crystal, case, theory, remark, areal density of O(film)–Pt(electrode) contacts [per nm²], d_min(O_film–Pt_electrode) [Å], average O(film)–Pt(electrode) contact distance [Å], areal density of Ti(film)–Pt(electrode) contacts [per nm²], d_min(Ti_film–Pt_electrode) [Å], average Ti(film)–Pt(electrode) contact distance [Å]
"short-circuited Pt/PbTiO3/Pt heterostructure (tetragonal P4mm film, all layers (001)-oriented)", "17 cation planes thick, ending in TiO2, fcc Pt strained to fit the film, abrupt single-domain model, at the interface that the polarization points away from", r²SCAN+rVV10, not checked against measurements, 13.3, 2.07, 2.07, 26.6, 3.04, 3.04